Computed values

We ran transition-state theory on rev-vdW-DF2//r2SCAN+rVV10 on the reaction O-H* + Si3H8 → O-SiH2(SiH3)* + SiH4 (first ligand exchange) on (101)-oriented alpha-cristobalite SiO2 with a silanol number of 4.9 OH/nm2 (all single silanols) (simulation box cross-sectional area: 1.63 nm2) (remark: r2SCAN+rVV10 missed its lab check on barriers) and found that its log10 of the rate constant of crossing the barrier in s⁻¹ (from the adsorbed state, 300 °C) is -3.2 and its log10 of the rate constant of crossing the barrier in s⁻¹ (from the adsorbed state, 400 °C) is -1.0.